According to vdW-DF-cx, δ-Sb₂Te ((10-10)-plane biaxial strain: -0.75%) has an electronic density of states near the Fermi level (within about 0.2 eV) of 0.082 states/eV per atom, an elastic strain energy of 0.777 meV per atom and a half-trace of the in-plane stress tensor (compression negative) of -0.398 GPa.
At the MGGAC level, Co₃Si (#221) ((111)-plane biaxial strain: -0.75%) shows an electronic density of states near the Fermi level (within about 0.2 eV) of 1.275 states/eV per atom, a mean carrier speed at the Fermi energy of 2.526 10⁵ m/s, a spin polarization near the Fermi level of -67.87 % and a maximum spin magnetic moment on a single atom of 1.654 Bohr magnetons.